Computed values

We ran DFT (r2SCAN) on a fluorine-on-oxygen substitution (site 3 of 3) in a sheet of SbAsO₄ (1 out of 16) (remark: doubtful) and found that its ionization potential (IP) is 6.24 eV.
When ZrTiNbN₃(010) surface in Imm2 (8.9 Å thick layer) is calculated with DFT-PBE, the specific surface energy is 1.29 J m-2.
We ran DFT (r2SCAN) on YAlGe in Cmcm and found that its electronic density of states near the Fermi level (within about 0.2 eV) is 0.253 states/eV per atom.
When ordered In₀.₂Ga₀.₈Sb(112̄0) surface in R3m (8.8 Å thick layer) is calculated with RPBE, the E_vac − E_CBM is 3.61 eV.
We ran PBE+D3(BJ) on V substituting for Mo in WMoSSe3 in P3m1 (1 in 4) and found that its substitutional energy is -0.02 eV.
We ran DFT (r2SCAN) on a tantalum-on-rhenium substitution in cubic ReO₃ in Pm3̄m (1 out of 8) and found that its length of lattice vector a is 3.764 Å, its avg. dopant–NN distance (6 neighbors) is 1.936 Å and its per-atom volume change ΔV/V_0 is 1.446 %.
We ran PBE0 on GaBAsN in Cm and found that its calculated band gap is 2.46 eV.
We ran WC on the (100) surface of AuCuSn8 in C222 (9.7 Å film) and found that its vacuum work function is 4.21 eV.
We ran DFT (r2SCAN) on a free-standing 2D crystal of Bi₂Sb₄Se₃Te₆ and found that its E_vac − E_CBM is 4.39 eV.
We ran HSE06@PBE on InGaO₃(0001) surface in R3̄ (9.3 Å thick layer) and found that its ionization potential (IP) is 7.53 eV.
We ran PBEsol+D3 on ordered Mg₀.₂₅Zn₀.₅Cd₀.₂₅O in Pm and found that its conduction-band effective mass is 0.19 m₀.
When Zn substituting for Al in YScAlN3 in P3m1 (1 in 4) is calculated with mBJ, the net spin magnetic moment per cell is 0.998 μB and the largest local spin magnetic moment μ_spin is 0.126 μB.
When a nitrogen-on-oxygen substitution (site 2 of 2) in SiO₂ in P6₃22 (1 out of 24) is calculated with DFT-PBE, the length of lattice vector a is 5.102 Å, the lattice parameter c is 8.682 Å, the avg. dopant–NN distance (2 neighbors) is 1.687 Å and the per-atom volume change ΔV/V_0 is 0.668 %.
When B substituting for Si in SnSiGe2 in R3m (25% B) is calculated with DFT (LDA), the electronic density of states near the Fermi level (within about 0.4 eV) is 0.154 states/eV per atom.
When the (010) surface of Y2Al3SnSi in Cm (10.3 Å film) is calculated with DFT-PBEsol, the specific surface energy is 1.24 J m-2.
When the (010) surface of Ga3AlN3P in Cm (8.3 Å film) is calculated with DFT-PBEsol, the E_vac − E_CBM is 3.89 eV.
When V₂NbTa₂C₅(010) surface in Immm (8.8 Å thick layer) is calculated with DFT-PBE, the electronic density of states near the Fermi level (within about 0.2 eV) is 0.479 states/eV per atom.
We ran PBE+D3 on a sheet of SnZnSe2 in R3m (1 layer) and found that its harmonic mean of the directional hole effective masses is 0.241 m₀.
When ordered Hf₀.₇₅Zr₀.₂₅O₂ in I4̄2m is calculated with DFT-PBEsol, the energy of mixing ΔE_mix (reference states: HfO₂ and ZrO₂, both in space group P42/nmc) is 0.327 meV per atom.
When chalcopyrite CuGaS₂(110) surface (3.8 Å thick layer) is calculated with PET-OMat-S (machine-learned potential), the specific surface energy is 0.33 J m-2.
We ran DFT-PBE on ordered Ga₀.₈Al₀.₂As₀.₈Sb₀.₂(010) surface in Cm (8.2 Å thick layer) and found that its ionization potential (IP) is 4.82 eV.
We ran DFT-PBE on a cadmium-on-aluminum substitution in Fe₃AlH in Pm3̄m (25% Cd doping) and found that its electronic density of states near the Fermi level (within about 0.4 eV) is 0.652 states/eV per atom, its spin polarization P close to the Fermi level is -66.46 %, its net spin magnetic moment per cell is 25.38 μB and its largest local spin magnetic moment μ_spin is 2.163 μB.
When TiGeSi2O8 in C2 is calculated with DFT (r2SCAN), the static k value is 4.9.
When CsTlClBr in P4mm is calculated with PET-OMAD-S (machine-learned potential), the heat of formation is -1.43 eV atom⁻¹.